1. YScN₂ (110) [P4/mmm], 9.5 Å thick: DFT-PBE ionization energy 3.15 eV
2. InP, (110) slab, around 10 Å in thickness: AM05 ionization energy 5.09 eV
3. TiS₃ [P2₁/m], nanosheet, layer count 2: rev-vdW-DF2 ionization energy 5.61 eV
4. rocksalt PbSe (110) [Fm3̄m], 4.4 Å thick: rVV10 ionization energy 4.89 eV